Calculated properties

At the PBEsol level, Si₅C₃ (P3m1) shows an enthalpy of formation of 0.10 eV per atom.
According to r²SCAN+D4, BiSbSeTe₂ (R3̄m) has an enthalpy of formation of -0.27 eV per atom.
At the PBEsol level, Na₂Li₂SrP₂ (R3̄m) shows an enthalpy of formation of -0.69 eV per atom.
At the rSCAN level, Cs2SnCl4I2 (I4/mmm) (remark: doubtful: it includes the strain energy of another functional's geometry) shows an enthalpy of formation of -1.55 eV per atom.
At the LDA level, MnFe₂CoPt₂ (P4mm) (remark: doubtful: it includes the strain energy of another functional's geometry) shows an enthalpy of formation of -0.03 eV per atom.
At the r2SCAN level, ZnSnGeO₅ (C2/c) shows an enthalpy of formation of -1.79 eV per atom.
According to r²SCAN+D3(BJ)-ATM, TiVRhGa (F-43m) has an enthalpy of formation of -0.71 eV per atom.
At the r2SCAN level, Mg₄Zn₃NiO₈ (P3m1) (remark: doubtful: the run may have ended in a false, metastable or unconverged electronic or spin state) shows an enthalpy of formation of -2.12 eV per atom.